{"formula": "(100) BaGaAl surface", "sg": "P4/nmm", "case": "4.4 Å thick film", "xc": "PBEsol", "EA [eV]": 2.64}
{"formula": "(100) HfZrSn₂S₈ surface", "sg": "I-4m2", "case": "8.3 Å thick film", "xc": "HSE06", "EA [eV]": 5.18}
{"formula": "(010) Sc₂Ga₃AlN₆ surface", "sg": "Cmmm", "case": "19.2 Å thick film", "xc": "HSE06", "EA [eV]": 2.74}
{"formula": "(11-20) KVSe₂ surface", "sg": "P6₃/mmc", "case": "3.5 Å thick film", "xc": "HSE12", "remark": "doubtful: the cells may differ in a second way, such as a distortion that only some of them made, so their differences needn't come from the stated change", "EA [eV]": 2.78}
{"formula": "(110) PbBrI surface", "sg": "Pnma", "case": "10.0 Å thick film", "xc": "HSE06", "EA [eV]": 3.17}
{"formula": "Ga₂TeSe", "sg": "Pnma", "case": "atomically thin sheet, 1-layer slab", "xc": "rVV10", "EA [eV]": 4.31}
{"formula": "(101) BaBe₂N₂ surface", "sg": "I4/mcm", "case": "9.3 Å thick film", "xc": "PBEsol+D3", "EA [eV]": 1.75}
{"formula": "(001) magnesium sulphide surface", "sg": "P4₂/mnm", "case": "10.2 Å thick film", "xc": "r2SCAN", "EA [eV]": 2.57}
{"formula": "(010) NaAuSe₂ surface", "sg": "P2₁/c", "case": "4.2 Å thick film", "xc": "vdW-DF-cx", "EA [eV]": 3.48}
{"formula": "(100) Mo₂RuTe₄ surface", "sg": "P-1", "case": "13.8 Å thick film", "xc": "HSEsol", "EA [eV]": 4.30}
{"formula": "SiSbTe₃", "sg": "R-3", "case": "atomically thin sheet, 2L", "xc": "HSE12s", "EA [eV]": 3.90}
{"formula": "(100) BeHg₃Te₄ surface", "sg": "I-42m", "case": "9.4 Å thick film", "xc": "HSE06", "EA [eV]": 4.49}
{"formula": "(110) chalcopyrite InGaAs₂ surface", "case": "8.3 Å thick film", "xc": "HSEsol", "EA [eV]": 3.73}
{"formula": "(10-11) LiSnAs surface", "sg": "R-3m", "case": "14.4 Å thick film", "xc": "HSE03", "EA [eV]": 3.16}
{"formula": "copper aluminum telluride", "case": "atomically thin sheet", "xc": "HSEsol", "EA [eV]": 3.24}
{"formula": "(100) Fr₂AgAuCl₆ surface", "sg": "I4/mmm", "case": "3.6 Å thick film", "xc": "r²SCAN+rVV10", "EA [eV]": 4.85}